compound	theory	result
Fm-3m Ir(111) on Pnma Sr3SiO(100)	r2SCAN+rVV10	minimum distance across the interface d_min 2.38 Å; interface dipole potential 3.50 eV
hexagonal TaSi2 (0001)/rhombohedral ZnSnF6 (01-12) stack	r2SCAN+rVV10	minimum distance across the interface d_min 1.78 Å; interface dipole potential -1.76 eV
P63/mmc Ti(0001) on Pmn21 Cu2HgSiSe4(010)	r2SCAN+rVV10	minimum distance across the interface d_min 2.44 Å; interface dipole potential -0.34 eV
D03-ordered Fe3Al (111)/hexagonal SrIn2P2 (0001) stack	r2SCAN+rVV10	minimum distance across the interface d_min 2.45 Å; interface dipole potential -0.32 eV
hexagonal Be (0001)/orthorhombic ScAlN2 (010) [wurtzite (10-10)] stack	r2SCAN+rVV10	minimum distance across the interface d_min 1.58 Å; interface dipole potential 2.91 eV
cubic FeCo (110)/orthorhombic InPO4 (112) stack	r2SCAN+rVV10	minimum distance across the interface d_min 1.94 Å; interface dipole potential -0.86 eV
fcc Co (100)/trigonal Hf2N2S (01-11) stack	r2SCAN+rVV10	minimum distance across the interface d_min 2.00 Å; interface dipole potential 0.23 eV
cubic FeNi3 (100)/cubic CsPbF3 (100) stack	r2SCAN+rVV10	minimum distance across the interface d_min 2.01 Å; interface dipole potential 1.45 eV
tetragonal CuAl2 (110)/cubic RbH (100) stack	r2SCAN+rVV10	minimum distance across the interface d_min 1.73 Å; interface dipole potential 3.68 eV
Ccce AuSn4(010) on P41212 SiO2(100)	r2SCAN+rVV10	minimum distance across the interface d_min 2.02 Å
P4/mmm TiAl(101) on Pmc21 AlInN2(010) [wurtzite (10-10)]	r2SCAN+rVV10	minimum distance across the interface d_min 1.86 Å; interface dipole potential 0.23 eV
orthorhombic CaTi2O4 (001)/apatite Ca5P3O12F (10-11) stack	r2SCAN+rVV10	minimum distance across the interface d_min 2.00 Å; interface dipole potential 0.86 eV
NaCl-type PaN (110)/orthorhombic SrH2 (011) stack	r2SCAN+rVV10	minimum distance across the interface d_min 2.27 Å; interface dipole potential 0.60 eV
cubic LaRu2 (110)/cubic HgF2 (110) stack	r2SCAN+rVV10	minimum distance across the interface d_min 2.17 Å; interface dipole potential -2.77 eV
tetragonal WSi2 (001)/cubic Rb2TeCl6 (100) stack	r2SCAN+rVV10	minimum distance across the interface d_min 2.22 Å; interface dipole potential 0.95 eV
Pm-3m CoGa(110) on P-1 Mg2V2O7(001)	r2SCAN+rVV10	minimum distance across the interface d_min 1.98 Å; interface dipole potential 0.51 eV